crystal & symmetry & case & theory & result \\
\hline
Nb$_4$CN$_2$ (100) surface & I$\bar{4}$m2, tetragonal & film thickness 6.6 Å & GGA-PBEsol & density of states within about 0.2 eV of the Fermi level 0.530 states/eV per atom \\
TaNb$_3$N$_4$ & Imm2, orthorhombic & neutral V$_\text{Nb}$ (site 1 of 2), supercell of 32 atoms & r²SCAN & density of states within about 0.4 eV of the Fermi level 0.254 states/eV per atom \\
Si2N2O & Cmc21 & neutral N vacancy, 30-atom cell & PBE+D3 & theoretical widest gap near the Fermi level 1.703 eV; theoretical gap between filled and empty levels 0.801 eV \\
Hf$_4$TeS$_3$O$_{20}$ & Pm, monoclinic & - & GGA-PBE & density 4.530 g/cm³; mean distance to the nearest neighbour 1.668 Å; lattice constant a 6.988 Å; lattice constant b 5.659 Å; lattice constant c 11.66 Å; β of the conventional cell 91.47 ° \\